First-principles data

- alpha-aluminium fluoride (space group R3̄c, no. 167), Ge incorporated on the Al sublattice: HSE06 closest germanium–fluorine distance, charge state +1 1.79 Å, Ge dopant offset from the lattice site at q = +1 0.00 Å, closest germanium–fluorine distance, charge state -1 2.11 Å, Ge dopant offset from the lattice site at q = -1 0.01 Å